Simulation summary

* rutile-type zirconium(IV) oxide (P42/mnm, No. 136): LDA (remark: doubtful: it includes the strain energy of another functional's geometry) formation enthalpy -3.78 eV per atom; vs measured: ZrO2 (phase not stated): formation enthalpy = -1098 kJ/mol (298.15 K)